Computed values

crystal; space group; functional; remark; result
TlSe-type thallium monosulfide; -; self-consistent phonons (a learned potential corrected by r²SCAN+rVV10, on DFT's structure as the potential relaxed it when warm); -; "temperature above which the structure is dynamically stable by SCPH with a machine-learning potential corrected to r2SCAN 0.0 K; σ^A (600 K, SCPH, r2SCAN-corrected MLIP, no zero-point motion) 0.40; static frequency of the softest cell-doubling mode at 600 K (SCPH, r2SCAN-corrected potential) 13 1/cm; static ω(Γ) of the lowest optical branch at T = 600 K (SCPH, ML potential corrected to r2SCAN) 20 1/cm; static frequency of the softest zone-centre optic mode, when that mode is polar, from SCPH at 600 K using an r²SCAN-corrected interatomic potential 20 1/cm; minimum static SCPH frequency in the supercell at 600 K with a machine-learned potential corrected to r2SCAN 12 1/cm"
Dy6Ni2Si; Immm; r²SCAN, for the best-conducting or the mean polarisation; above a zero of ε1 at 0.57 eV that is too damped to count; first plasmon energy E_p (best-conducting or mean polarisation) 13.54 eV
Ge3Si3Y10 (0001) surface; P-62m; DFT (r2SCAN); -; surface energy σ 1.2 J/m^2
GaN4PZn2; I-4; hybrid DFT (HSE06); -; calculated minimum direct energy gap 4.41 eV